According to DFT-r2SCAN, La2PdPtIn2Ga4 in C222 has a mean bond length at the Pt site for 4-fold coordination of 2.648 Å.

At the DFT-r2SCAN level, Y2Zn2NiPtGe4 in C222 shows a mean bond length at the Pt site for 4-fold coordination of 2.545 Å.

At the r2SCAN+rVV10 level, PtTeO3 in P21/m shows a mean bond length at the Pt site for 4-fold coordination of 2.013 Å.